DFT results

Task: estimate the DFT-r2SCAN result for Hf₁₂Re₅Os₄Ag₅ in Cmmm.
Answer: modulus of rigidity (G) 87 GPa and E 224 GPa

Q: What does DFT-r2SCAN give for Ni₂Pb₃Bi₄ in Pmn2₁?
A: The modulus of rigidity (G) is 8 GPa and the E is 22 GPa.

Q: What does DFT-r2SCAN give for Sn₂(AsO₄)(PO₄)(OH)₂·2H₂O in P-1?
A: The modulus of rigidity (G) is 26 GPa and the E is 66 GPa.

Q: What does DFT-r2SCAN give for SrIn₂Pb₄ in P-1?
A: The modulus of rigidity (G) is 10 GPa and the E is 28 GPa.

Task: estimate the r2SCAN+rVV10 result for Cu₂CdSnTe₂Se₂ in Fmm2.
Answer: modulus of rigidity (G) 21 GPa and E 55 GPa

Task: estimate the r2SCAN+rVV10 result for NbF₄ in I4/mmm.
Answer: modulus of rigidity (G) 39 GPa and E 95 GPa

Q: What does DFT-r2SCAN give for La₃MgGa₃Ge₂O₁₄ in P321?
A: The modulus of rigidity (G) is 44 GPa and the E is 118 GPa.

Q: What does r2SCAN+rVV10 give for Sc₃HfC₃ in Pm-3m?
A: The modulus of rigidity (G) is 119 GPa and the E is 287 GPa.

Task: estimate the DFT-r2SCAN result for MgB₁₂H₁₂ in R3.
Answer: modulus of rigidity (G) 12 GPa and E 30 GPa

Task: estimate the r2SCAN+U result for AlVO₄ in Cmcm.
Answer: modulus of rigidity (G) 76 GPa and E 188 GPa

Q: What does DFT-r2SCAN give for LaPt₃Be₂ in Cmmm?
A: The modulus of rigidity (G) is 47 GPa and the E is 127 GPa.

Task: estimate the DFT-r2SCAN result for Mg₆Ti₉N₁₆ in R-3m.
Answer: modulus of rigidity (G) 157 GPa and E 377 GPa

Q: What does DFT-r2SCAN give for TiOs₃Si₂ in P-3m1?
A: The modulus of rigidity (G) is 151 GPa and the E is 388 GPa.

Q: What does DFT-r2SCAN give for LaAgBiSb3O11 in P23?
A: The modulus of rigidity (G) is 56 GPa and the E is 146 GPa.

Q: What does DFT-r2SCAN give for Li₂ZrO₃ in Cmcm?
A: The modulus of rigidity (G) is 90 GPa and the E is 215 GPa.

Q: What does DFT-r2SCAN give for Co₃ZnSn₂ in P6/mmm?
A: The modulus of rigidity (G) is 53 GPa and the E is 138 GPa.

Q: What does DFT-r2SCAN give for Ni₂₆Pt₅AuGe₃₁B in Pm?
A: The modulus of rigidity (G) is 67 GPa and the E is 176 GPa.

Q: What does r2SCAN+rVV10 give for NaLa₂CoZnB in P4/nmm?
A: The modulus of rigidity (G) is 24 GPa and the E is 58 GPa.

Task: estimate the DFT-PBEsol result for Mg₂Zr₃N₅ in Immm.
Answer: modulus of rigidity (G) 158 GPa and E 382 GPa

Q: What does DFT-PBEsol give for W3Ir2ZnC in Fd-3m?
A: The modulus of rigidity (G) is 126 GPa and the E is 334 GPa.

Q: What does DFT-r2SCAN give for Sr3Nb6Cl2F18 in P-3m1?
A: The modulus of rigidity (G) is 15 GPa and the E is 39 GPa.

Q: What does DFT-r2SCAN give for FeCo2Ni2 in Cmmm?
A: The modulus of rigidity (G) is 98 GPa and the E is 255 GPa.

Task: estimate the r2SCAN+rVV10 result for K₈Sr₈PbSn₇HCl₃₈F in P1.
Answer: modulus of rigidity (G) 14 GPa

Task: estimate the DFT-r2SCAN result for Zr₃Au₄Sn₄ in P-43m.
Answer: modulus of rigidity (G) 41 GPa and E 109 GPa

Task: estimate the DFT-r2SCAN result for LuHf₂B₆ in R-3m.
Answer: modulus of rigidity (G) 236 GPa and E 529 GPa

Task: estimate the DFT-PBEsol result for Mg₂Hf₃ in P-3m1.
Answer: modulus of rigidity (G) 31 GPa and E 83 GPa

Q: What does DFT-r2SCAN give for Cs₂CuNbOTe₃ in P2₁/c?
A: The modulus of rigidity (G) is 6 GPa and the E is 16 GPa.

Q: What does DFT-r2SCAN give for Ta₂CdC in P-3m1?
A: The modulus of rigidity (G) is 95 GPa and the E is 241 GPa.

Task: estimate the DFT-r2SCAN result for Sc₄ZrN₅ in Cmmm.
Answer: modulus of rigidity (G) 176 GPa and E 418 GPa

Task: estimate the DFT-r2SCAN result for TiO₂ in C2/m.
Answer: modulus of rigidity (G) 38 GPa and E 99 GPa
Experimentally, TiO2 (phase not stated) has a shear modulus of 112 GPa. Experimentally, TiO2 (tetragonal) has a Young's modulus of 283 GPa.

Task: estimate the DFT-r2SCAN result for CaPdInPb in Cmc21.
Answer: modulus of rigidity (G) 26 GPa and E 69 GPa

Task: estimate the DFT-r2SCAN result for TiTaAuN in P-3m1.
Answer: modulus of rigidity (G) 66 GPa and E 179 GPa